DFT-HSE06 run on TaVB4 (space group P6/mmm) (remark: doubtful: it includes the strain energy of another functional's geometry) finished: formation energy per atom = -0.76 eV/atom
rVV10 run on SnPbGe2Te6 (space group P312) finished: formation energy per atom = -0.13 eV/atom
DFT-PBEsol run on TiCuAl2 (space group P4/mmm) finished: formation energy per atom = -0.40 eV/atom
SOGGA run on CuVO3 (space group Cmcm) finished: formation energy per atom = -1.68 eV/atom
RPA@r2SCAN run on KNa2As (space group Fm-3m) finished: formation energy per atom = -0.52 eV/atom
DFT-r2SCAN run on W4TiN5 (space group P-6m2) finished: formation energy per atom = -0.55 eV/atom
rSCAN run on MgZn3S2Se2 (space group Pm) (remark: doubtful: it includes the strain energy of another functional's geometry) finished: formation energy per atom = -1.07 eV/atom
rVV10+SOC run on PoAlGaS4 (space group I-4) finished: formation energy per atom = -0.79 eV/atom